Calculated properties

Formula, Space group, Case, Functional, Remark, Result
4H-SiC, P63mc, "As on Si's site next to interstitial F, in its lowest form at each charge", DD-r²SCAN, not checked against measurements, "defect relaxation volume for q = 0 10.4 Å³; formation energy sensitivity to equibiaxial tensile strain in the (001) plane for the defect with charge 0, ∂E_form/∂ε -264 meV/%; lowest slope of formation energy vs. tensile strain among defect orientations, uniaxial stress along [100], charge 0 -109 meV/%; highest slope of formation energy vs. tensile strain among defect orientations, uniaxial stress along [100], charge 0 -98 meV/%"
diamond cubic Si, Fd-3m, "interstitial Ti, in the lowest form on its migration path", DFT-PBEsol, the same calculation in r2SCAN missed its lab check, defect relaxation volume for q = 0 3.4 Å³
baddeleyite-type HfO2, -, "Li–Al defect pair (Li_i–Al_Hf), most favourable atomic arrangement for each defect charge", DFT (r2SCAN), not checked against measurements, "relaxation volume ΔV_rel of the +1 charge state, Fermi energy at the valence band edge -2.2 Å³; relaxation volume (charge state +1, electron reservoir at the CBM) -1.3 Å³"